Computed values

gaseous Zr(CF3)Cl3⁺ (doublet, rearranged, cation of: trichloro(trifluoromethyl)zirconium) was studied in ωB97X-D3(BJ), where its Zr-C distance equals 3.505 Å and its shortest Zr-Cl distance equals 2.266 Å.